DFT results

formula	system	theory	largest single-atom E_kin excluding the struck atom, following a recoil of 6.91 eV [eV]	largest single-atom E_kin excluding the struck atom, following a recoil of 8.29 eV [eV]	largest single-atom E_kin excluding the struck atom, following a recoil of 9.95 eV [eV]	largest single-atom E_kin excluding the struck atom, following a recoil of 11.9 eV [eV]	largest single-atom E_kin excluding the struck atom, following a recoil of 13.1 eV [eV]	largest single-atom E_kin excluding the struck atom, following a recoil of 14.3 eV [eV]
InGaAs2	Ga PKA, CuAu-ordered zinc blende structure, bonded to 4 As, 144-atom cell at 0 K, kicked along [0.79 -1 -0.08], 30° from pointing at a bonded neighbour, on a line that passes 0.6 Å from the Ga atom 4.1 Å ahead	r2SCAN molecular dynamics	2.4	2.8	3.4	3.9	4.3	4.6